First-principles data

Within GGA-PBEsol, Pd3PtSi8 (Pm-3m) is found to have a K$_{0}$ of 148 GPa. Within GGA-PBEsol, AgBSnO$_{4}$ (I$\bar{4}$, tetragonal) is found to have a mean atomic volume of 13.2 Å³ per atom. Na$_{2}$CdCl$_{4}$ (Cmmm, orthorhombic) was studied in r2SCANh, where its calculated energy gap equals 5.36 eV. GaAuBi2 (R3m) was studied in GGA-PBEsol, where its mean atomic volume equals 31.6 Å³ per atom. Within HSE03, La$_{2}$AuZnAg$_{2}$ (Cm, monoclinic) is found to have a density of electronic states g(E) within roughly 0.4 eV on either side of the Fermi level of 0.636 states/eV per atom. LiAlTe$_{2}$ (P$\bar{3}$m1, trigonal) was studied in GGA-PBEsol, where its CBM effective mass equals 0.25 m₀. ScZn$_{2}$In (P4/mmm, tetragonal) was studied in DFT-LDA, where its mean atomic volume equals 17.2 Å³ per atom. Within PET-OMat-S (machine-learned potential), MgZn$_{2}$S$_{2}$Te (P3m1, trigonal) (remark: without LO-TO splitting) is found to have a highest Γ-point phonon frequency of 327 cm⁻¹. beta-Bi$_{2}$Ti$_{4}$O$_{11}$ was studied in AM05 (remark: doubtful: it includes the strain energy of another functional's geometry), where its heat of formation equals -2.59 eV atom⁻¹. Within LAK, MoW$_{2}$ (Cmme, orthorhombic) (cell parameters taken from TaW$_{2}$) is found to have a calculated energy gap of 0.00 eV. KNa2P (Pmmn) was studied in DFT-LDA (remark: doubtful), where its directionally averaged hole effective mass (harmonic mean) equals 1.277 m₀. Within BLYP, InCu$_{3}$O$_{2}$ (R$\bar{3}$m, rhombohedral) (remark: doubtful: it includes the strain energy of another functional's geometry) is found to have a heat of formation of -0.58 eV atom⁻¹. L10 MnPd (P4/mmm) (+1% biaxial strain in the (001) plane, other dimensions held) was studied in GGA-PBEsol, where its calculated energy gap equals 0.00 eV. Ga$_{2}$Se$_{3}$ (I4$_{1}$md, tetragonal) (+2.4% (001) biaxial strain, out-of-plane dimension fixed) was studied in PET-OMAD-S (machine-learned potential), where its elastic strain energy equals 6.889 meV atom⁻¹ and its average in-plane stress (σ$_{xx}$ + σ$_{yy}$)/2 (tensile > 0) equals 1.581 GPa. Within N12, KNa$_{2}$AuO$_{2}$ (Pnnm, orthorhombic) is found to have a heat of formation of -1.00 eV atom⁻¹. Hf3MoCN3 (Amm2) was studied in r2SCAN meta-GGA, where its calculated density equals 12.41 g/cm3, its average nearest-neighbour interatomic distance equals 2.207 Å, its lattice constant a equals 3.191 Å, its lattice parameter b equals 6.351 Å, its cell parameter along the c axis equals 9.055 Å and its ⟨d⟩ from the Mo site to its 6 NNs equals 2.284 Å. Within GGA-PBEsol, InZn$_{2}$ (I4/mmm, tetragonal) is found to have a direction-averaged Drude plasma frequency of 11.02 eV, a Drude plasma frequency for light polarized in the basal plane of 11.24 eV, a Drude plasma energy ħω_p along the c axis of 10.57 eV, a directionally averaged resistivity–mean free path product of 6.618 10⁻¹⁶ Ω m², a ρλ perpendicular to the c-axis of 6.367 10⁻¹⁶ Ω m² and a ρ × λ parallel to the c axis of 7.184 10⁻¹⁶ Ω m². Al$_{3}$NAs$_{2}$ (P3m1, trigonal) was studied in DFT-LDA (remark: without LO-TO splitting), where its highest Γ-point phonon frequency equals 670 cm⁻¹. Within SCAN+rVV10, MgTe (Pmmn, orthorhombic) is found to have a calculated energy gap of 2.87 eV. Experimentally, MgTe (phase not stated) has a band gap of 3.49 eV. Within mBEEF, MoMgZn2 (P4/mmm) is found to have a mean atomic volume of 15.5 Å³ per atom. Within DD-RSH-CAM, MgPo (F$\bar{4}$3m, cubic) is found to have a calculated lowest direct bandgap of 2.072 eV. NbHfC (P3m1) (on the lattice of NbWC) was studied in optB88-vdW, where its density of electronic states g(E) within roughly 0.2 eV on either side of the Fermi level equals 0.746 states/eV per atom and its mean Fermi speed equals 3.464 10⁵ m/s. Within optB88-vdW, NbReSe$_{2}$Te$_{2}$ (P3m1, trigonal) is found to have a density of electronic states g(E) within roughly 0.2 eV on either side of the Fermi level of 0.870 states/eV per atom and a largest on-site spin moment of 0.005 Bohr magnetons. Within r2SCAN meta-GGA, PdZnIn$_{4}$ (P4/mmm, tetragonal) is found to have a ρ(300 K) of 8.3 μΩ cm.